Calculated properties

NbMnRuIr [F-43m], (110) surface, 6.5 Å film by r2SCAN → surface energy 2.46 J/m²
tetragonal intermetallic Ba2Sr2Zn (001) surface [I4/mmm], thickness t = 13.4 Å by HSE06 (remark: doubtful: it includes the strain energy of another functional's geometry) → surface energy 0.36 J/m²